Computed values

| Compound | Symmetry | System | Functional | Remark | Net spin moment of the cell [μB] | Largest spin moment on one atom [μB] |
|---|---|---|---|---|---|---|
| 21R-carborundum | - | B-for-C substitution (site 1 of 7), doped with 4.76% boron | PBEsol | doubtful | 0.183 | 0.031 |
| Pb6SSe3Te2 | P3m1 | In substituting for Pb (site 6 of 6), 1 in 18 | PBEsol | doubtful: the moment doesn't fit the electron count, so bands are partly filled on this k-mesh | 0.555 | 0.112 |
| Li2TaNbO6 | R3 | neutral Li vacancy (site 1 of 2), 40-atom cell | r2SCAN | - | 1 | 0.144 |
| nitratine (nitrate of soda) | R-3c | F-for-O substitution, doped with 16.7% fluorine | r2SCAN | - | 1 | 0.327 |
| Cd3S2Se | C2 | Bi-for-Se substitution, substitution level 1/4 | PBE | doubtful: the moment doesn't fit the electron count, so bands are partly filled on this k-mesh | 0.582 | 0.128 |
| ilmenite-type magnesium metastannate | R-3 | Li-for-Mg substitution, substitution level 1/8 | PBE+D3(BJ) | - | 0.990 | 0.110 |
| O6PbSrTi2 | P4mm | Bi-for-Ti substitution (site 2 of 2), doped with 25% bismuth | PBE | doubtful: the moment doesn't fit the electron count, so bands are partly filled on this k-mesh | 0.655 | 0.126 |
| marcasite-type ruthenium diantimonide | Pnnm | Ag-for-Ru substitution, substitution level 1/8 | PBEsol | doubtful | 0.001 | 0.000 |
| GaAl3O6 | R-3 | neutral Al vacancy (site 1 of 2), 40-atom cell | r²SCAN+rVV10 | - | 3 | 0.296 |
| ferroelectric lithium metatantalate | - | Pb-for-Li substitution, substitution level 1/8 | SCAN | doubtful | 0.253 | 0.060 |
| KLaTi2O6 | P4/mmm | neutral O vacancy (site 3 of 3), 40-atom cell | vdW-DF | doubtful: the moment doesn't fit the electron count, so bands are partly filled on this k-mesh | 0.538 | 0.129 |
| KNaSb2O6 | R3 | neutral Sb vacancy (site 1 of 2), 30-atom cell | PBE | - | 5 | 0.729 |